{"formula": "PbHf2ZrO7", "sg": "P21/m", "xc": "r2SCAN50", "remark": "doubtful: it includes the strain energy of another functional's geometry", "energy of mixing from PbZr3O7 and PbHf3O7 in the P21/m structure [meV/atom]": 0.095}
{"formula": "Pb2Hf5ZrO14", "sg": "Pm", "xc": "SevenNet-l3i5+D3(BJ) (machine-learned potential)", "energy of mixing from PbZr3O7 and PbHf3O7 in the P21/m structure [meV/atom]": -0.585}